Simulation summary

- amorphous Si3N4 with 4.3 NH2 and 4.3 NH per nm², reaction N-[C6H12BO2]* + Hf(NMe2)4 → N-Hf(NMe2)3* + [C6H12BO2]NMe2 (Hf(NMe2)4 = tetrakis(dimethylamido)hafnium) at a full inhibitor layer of pinacolborane (bound by HBpin + H* → BC6H12O2* + H2; 1.7 per nm²), less one molecule per cell,, 1.16 nm² cell, gas at 10 Pa: transition-state theory on ωB97M-V//r²SCAN+rVV10 (remark: not checked against measurements; crowded by its periodic images; its edge-sharing tetrahedra may be unusually reactive; one patch of a glass that a learned potential made; the slab has a lower form; with estimated vibrations) log10 of the net rate per site in s⁻¹, ignoring competing reactions (150 °C) -18.5, log10 of the net rate per site in s⁻¹, ignoring competing reactions (250 °C) -16.5, log10 of the net rate per site in s⁻¹, ignoring competing reactions (350 °C) -15.1
- amorphous HfO2 with 6.7 OH/nm², reaction O-[C3H9Si]* + Hf(OtBu)4 → O-Hf(OtBu)3* + [C3H9Si]OtBu (Hf(OtBu)4 = tetrakis(tert-butoxo)hafnium) at a full inhibitor layer of (dimethylamino)trimethylsilane (bound by SiMe3(NMe2) + H* → SiC3H9* + C2H7N; 2.5 per nm²), 1.19 nm² slab cell, gas phase at 10 Pa: transition-state theory on r²SCAN+rVV10 (remark: not checked against measurements; crowded by its periodic images; one patch of a glass that a learned potential made; with estimated vibrations) log10 of the net rate per site in s⁻¹, ignoring competing reactions (150 °C) -19.9, log10 of the net rate per site in s⁻¹, ignoring competing reactions (250 °C) -17.4, log10 of the net rate per site in s⁻¹, ignoring competing reactions (350 °C) -15.6
- bare Cu(111), reaction [CHO2]* + Ru(tmm)(CO)3 → [CHO2]Ru(tmm)(CO)2* + CO (Ru(tmm)(CO)3 = tricarbonyl(trimethylenemethane)ruthenium) at a full inhibitor layer of HCOOH (bound by HCOOH → CHO2* + ½ H2; 6.7 per nm²), less one molecule per cell,, 1.48 nm² cell, gas at 10 Pa: transition-state theory on r²SCAN+rVV10 (remark: not checked against measurements; with estimated vibrations) log10 of the net rate per site in s⁻¹, ignoring competing reactions (150 °C) -11.2, log10 of the net rate per site in s⁻¹, ignoring competing reactions (250 °C) -9.1, log10 of the net rate per site in s⁻¹, ignoring competing reactions (350 °C) -7.8
- amorphous WO3 with 4.1 OH per nm² (a model of tungsten's native oxide), reaction O-H* + Ru(tmm)(CO)3 → O-Ru(CO)3(tmm·H)* (Ru(tmm)(CO)3 = tricarbonyl(trimethylenemethane)ruthenium) at a full inhibitor layer of 3-hexyne (bound by hexyne + H* → C6H11*; 2.7 per nm²), less one molecule per cell,, 1.46 nm² cell, gas at 10 Pa: transition-state theory on r²SCAN+rVV10 (remark: not checked against measurements; one patch of a glass that a learned potential made; the product can fall back, so it assumes a further step that takes 1 s; with estimated vibrations) log10 of the net rate per site in s⁻¹, ignoring competing reactions (150 °C) -13.2, log10 of the net rate per site in s⁻¹, ignoring competing reactions (250 °C) -13.3, log10 of the net rate per site in s⁻¹, ignoring competing reactions (350 °C) -13.4
- amorphous Al2O3 with 7.2 OH/nm², reaction Si3H8 → SiH(SiH3)2* + H* (with one of the surface's OH pulled off it and onto the Si in the product's settled form, so that the unit has no bond to the surface), 1.11 nm² slab cell, gas phase at 10 Pa: transition-state theory on optB88-vdW//r²SCAN+rVV10 (remark: r2SCAN+rVV10 missed its lab check on sticking probabilities; a higher saddle may lie on the way; a product has no bond to the surface, and might desorb; includes a surface proton's move; one patch of a glass that a learned potential made; the product can fall back, so it assumes a further step that takes 1 s; the slab has a lower form; with estimated vibrations) log10 of the net rate per site in s⁻¹, ignoring competing reactions (150 °C) -11.1, log10 of the net rate per site in s⁻¹, ignoring competing reactions (250 °C) -11.8, log10 of the net rate per site in s⁻¹, ignoring competing reactions (350 °C) -12.3, log10 of the net rate per site in s⁻¹, ignoring competing reactions (450 °C) -12.6
- amorphous SiO2 with 4.1 OH per nm², reaction O-H* + Hf(NMe2)4 → O-Hf(NMe2)3* + HNMe2 (Hf(NMe2)4 = tetrakis(dimethylamido)hafnium) at a full inhibitor layer of (dimethylamino)dimethyl(octyl)silane (bound by SiMe2(nOct)(NMe2) + H* → SiC10H23* + C2H7N; 2.8 per nm²), less one molecule per cell,, 1.45 nm² cell, gas at 10 Pa: transition-state theory on r²SCAN+rVV10 (remark: not checked against measurements; one patch of a glass that a learned potential made; the reference layer relaxed to a lower form; the slab has a lower form; with estimated vibrations) log10 of the net rate per site in s⁻¹, ignoring competing reactions (150 °C) -4.3, log10 of the net rate per site in s⁻¹, ignoring competing reactions (250 °C) -4.7, log10 of the net rate per site in s⁻¹, ignoring competing reactions (350 °C) -4.9
- bare (0001) face of ruthenium, reaction [C2H3O2]* + Ru(cymene)(chd) → [C2H3O2]Ru(cymene)* + chd (Ru(cymene)(chd) = (1,3-cyclohexadiene)(p-cymene)ruthenium) at a full inhibitor layer of acetic acid (bound by AcOH → C2H3O2* + ½ H2; 7.6 per nm²), less one molecule per cell,, 1.57 nm² slab cell, gas phase at 10 Pa: transition-state theory on optB88-vdW//r²SCAN+rVV10 (remark: not checked against measurements; a spectator ligand has slipped on or left its metal; an unconfirmed saddle; with estimated vibrations) log10 of the net rate per site in s⁻¹, ignoring competing reactions (150 °C) -25.7, log10 of the net rate per site in s⁻¹, ignoring competing reactions (250 °C) -20.5, log10 of the net rate per site in s⁻¹, ignoring competing reactions (350 °C) -17.3
- clean (100) surface of TiN, reaction Ru(tmm)(CO)3 → Ru(tmm)(CO)2* + CO* (Ru(tmm)(CO)3 = tricarbonyl(trimethylenemethane)ruthenium) at a full inhibitor layer of benzoic acid (bound by PhCOOH → C7H5O2* + ½ H2; 5.6 per nm²), 1.78 nm² slab cell, gas phase at 10 Pa: transition-state theory on r²SCAN+rVV10 (remark: not checked against measurements; a surface atom is drawn up, over an unknown barrier; from a constrained structure, not a true saddle; the final products' energy is unknown; with estimated vibrations) log10 of the net rate per site in s⁻¹, ignoring competing reactions (150 °C) -79.2, log10 of the net rate per site in s⁻¹, ignoring competing reactions (250 °C) -64.5, log10 of the net rate per site in s⁻¹, ignoring competing reactions (350 °C) -54.5
- bare (110) face of tungsten, reaction Mo(NMe2)4 → C8H23MoN4* + H* (by C-H scission; Mo(NMe2)4 = tetrakis(dimethylamido)molybdenum) at a full inhibitor layer of aniline (bound by aniline → C6H6N* + ½ H2; 2.7 per nm²), less one molecule per cell,, 1.48 nm² slab cell, gas phase at 10 Pa: transition-state theory on r²SCAN+rVV10 (remark: not checked against measurements; an unconfirmed saddle; assumes that the H is carried off; its electronic state is in doubt; with estimated vibrations) log10 of the net rate per site in s⁻¹, ignoring competing reactions (150 °C) -1.5, log10 of the net rate per site in s⁻¹, ignoring competing reactions (250 °C) -2.4, log10 of the net rate per site in s⁻¹, ignoring competing reactions (350 °C) -3.0
- ZnO(0001) (wurtzite, hydroxylated, bridging OH 5.6/nm²), reaction Hf(NMe2)4 → Hf(NMe2)3* + NMe2* (Hf(NMe2)4 = tetrakis(dimethylamido)hafnium) at a full inhibitor layer of aniline (bound by aniline + OH* → C6H6N* + H2O; 4.9 per nm²), less one molecule per cell,, 1.44 nm² slab cell, gas phase at 10 Pa: transition-state theory on HSE06-D3(BJ)//r²SCAN+rVV10 (remark: not checked against measurements; from a constrained structure, not a true saddle; the final products' energy is unknown; the polar slab has an unscreened field; with estimated vibrations) log10 of the net rate per site in s⁻¹, ignoring competing reactions (150 °C) -49.0, log10 of the net rate per site in s⁻¹, ignoring competing reactions (250 °C) -41.0, log10 of the net rate per site in s⁻¹, ignoring competing reactions (350 °C) -35.7
- Si0.5Ge0.5(100), with OH on each dimer's Si and H on its Ge, on alternate sides of the row, reaction Ru(EtCp)2 → Ru(EtCp)* + EtCp* (with further changes of bonds, opening one of the surface's Si-Ge bonds; Ru(EtCp)2 = bis(ethylcyclopentadienyl)ruthenium), 1.22 nm² cell, gas at 10 Pa: transition-state theory on rev-vdW-DF2//r²SCAN+rVV10 (remark: this method missed its lab check on sticking probabilities; a higher saddle may lie on the way; crowded by its periodic images; one random arrangement of the alloy; other bonds change too; the product can fall back, so it assumes a further step that takes 1 s; with estimated vibrations) log10 of the net rate per site in s⁻¹, ignoring competing reactions (150 °C) -30.2, log10 of the net rate per site in s⁻¹, ignoring competing reactions (250 °C) -24.6, log10 of the net rate per site in s⁻¹, ignoring competing reactions (350 °C) -21.0, log10 of the net rate per site in s⁻¹, ignoring competing reactions (450 °C) -19.8
- bare (110) face of molybdenum, reaction Si(NCO)4 → Si(NCO)3* + NCO* at a full inhibitor layer of aniline (bound by aniline → C6H6N* + ½ H2; 2.6 per nm²), 1.54 nm² slab cell, gas phase at 10 Pa: transition-state theory on rev-vdW-DF2//r²SCAN+rVV10 (remark: not checked against measurements; an unconfirmed saddle; the product can fall back, so it assumes a further step that takes 1 s; with estimated vibrations) log10 of the net rate per site in s⁻¹, ignoring competing reactions (150 °C) -24.7, log10 of the net rate per site in s⁻¹, ignoring competing reactions (250 °C) -23.8, log10 of the net rate per site in s⁻¹, ignoring competing reactions (350 °C) -23.1
- amorphous Ta2O5 with 4.7 OH per nm², reaction O-H* + Mo(MeCp)(CO)2(NO) → O-Mo(CO)2(NO)* + MeCpH (Mo(MeCp)(CO)2(NO) = dicarbonyl(methylcyclopentadienyl)(nitrosyl)molybdenum), 1.27 nm² cell, gas at 10 Pa: transition-state theory on HSE06-D3(BJ)//r²SCAN+rVV10 (remark: r2SCAN+rVV10 missed its lab check on sticking probabilities; an upper limit; one patch of a glass that a learned potential made; the slab has a lower form) log10 of the net rate per site in s⁻¹, ignoring competing reactions (150 °C) -2.3, log10 of the net rate per site in s⁻¹, ignoring competing reactions (250 °C) -0.4, log10 of the net rate per site in s⁻¹, ignoring competing reactions (350 °C) -0.6, log10 of the net rate per site in s⁻¹, ignoring competing reactions (450 °C) -0.8
- bare (0001) face of cobalt, reaction [C4H9O3P]H* + Ru(EtCp)2 → [C4H9O3P]Ru(EtCp)* + EtCpH (Ru(EtCp)2 = bis(ethylcyclopentadienyl)ruthenium) at a full inhibitor layer of butylphosphonic acid (bound by BuPO3H2 → PC4H10O3* + ½ H2; 5.4 per nm²), 1.47 nm² slab cell, gas phase at 10 Pa: transition-state theory on rev-vdW-DF2//r²SCAN+rVV10 (remark: not checked against measurements; from a constrained structure, not a true saddle; the final products' energy is unknown; with estimated vibrations) log10 of the net rate per site in s⁻¹, ignoring competing reactions (150 °C) -90.7, log10 of the net rate per site in s⁻¹, ignoring competing reactions (250 °C) -73.6, log10 of the net rate per site in s⁻¹, ignoring competing reactions (350 °C) -62.0
- Cu2O(100) with 5.6 bridging OH per nm² (a model of copper's native oxide), carrying the product of O-H* + Ru(acac)2(CO)2 → O-Ru(acac)(CO)2* + Hacac, reaction Ru(acac)(CO)2* + H2 → RuH(CO)2* + Hacac, 1.43 nm² slab cell, gas phase at 10 Pa: transition-state theory on rev-vdW-DF2//r²SCAN+rVV10 (remark: not checked against measurements; a lower path may exist; the precursor's own reaction is doubtful; the reference surface relaxed to a lower form; the surface rearranged as it relaxed) log10 of the net rate per site in s⁻¹, ignoring competing reactions (150 °C) -7.6, log10 of the net rate per site in s⁻¹, ignoring competing reactions (250 °C) -5.7, log10 of the net rate per site in s⁻¹, ignoring competing reactions (350 °C) -4.5, log10 of the net rate per site in s⁻¹, ignoring competing reactions (450 °C) -3.5
- clean (001) surface of C54-type TiSi2, reaction C2H5O* → C2H4O + H* at a full inhibitor layer of ethanol (bound by EtOH → C2H5O* + H*; 5.1 per nm²), cell footprint 1.57 nm²: transition-state theory on r²SCAN+rVV10 (remark: this method missed its lab check on layers' densities and losses; a lower path may exist; the loss may only thin the layer; the slab has a lower form; with estimated vibrations) log10 of the net rate per site in s⁻¹, ignoring competing reactions (150 °C) -8.5, log10 of the net rate per site in s⁻¹, ignoring competing reactions (250 °C) -3.8, log10 of the net rate per site in s⁻¹, ignoring competing reactions (350 °C) -0.8, log10 of the net rate per site in s⁻¹, ignoring competing reactions (450 °C) 1.2